{"compound": "gaseous WCl5(SH)", "system": "name: pentachloro(sulfanyl)tungsten", "method": "ωB97X-D3(BJ)", "min. W-Cl distance (centre to ligand) [Å]": 2.266, "maximum W–Cl distance (central atom to ligand) [Å]": 2.302, "W–S distance [Å]": 2.342, "smallest angle subtended at tungsten by two bonded chlorine atoms [deg]": 85, "∠(Cl–W–Cl)_max [deg]": 168, "minimum bond angle θ(Cl–W–S) [deg]": 78}